Computed values

crystal & system & theory & remark & result \\
\hline
a Ga dangling bond (backed by two As and one O) with added NH2 near the interface of Al2O3 on cation-terminated In0.5Ga0.5As(001) & 0.4 Å into the In0.5Ga0.5As from interface 1, the upper cation-terminated (001) face of In0.5Ga0.5As against Al2O3 & hybrid DFT (HSE06) & one site in one model; the site was built around H, so may be tight; a lower structure may be missing; not checked against measurements & NH2-radical binding energy (bound if >0), q = 0 before and after binding 3.28 eV; Eb (positive = bound) vs. free NH2 radical, EF = E_VBM of In0.5Ga0.5As 2.43 eV; NH2-radical binding energy, positive if bound, Fermi level at the gap center of In0.5Ga0.5As 2.69 eV; Eb(NH2) relative to the isolated NH2 radical, Eb > 0 if bound, EF = EC of In0.5Ga0.5As 2.95 eV \\
dangling bond on a Ge atom bonded to three Ge, with added NH2, near the interface of GeO2 on Ge(001) & depth in Ge = 1.4 Å, relative to interface 2 & hybrid DFT (HSE06) & one site in one model; the site was built around H, so may be tight; a lower structure may be missing; the passivant also bonds to other atoms; its depth differs with its charge; not checked against measurements & NH2-radical binding energy (bound if >0), q = 0 before and after binding 2.85 eV; E_bind (> 0 for bound) with respect to free NH2•, EF at VBM(Ge) 2.85 eV; energy released on binding a free NH2 radical, Fermi level at the middle of the Ge band gap 2.64 eV; passivation energy relative to a free NH2 radical (positive for binding), EF at the conduction-band edge of Ge 2.31 eV \\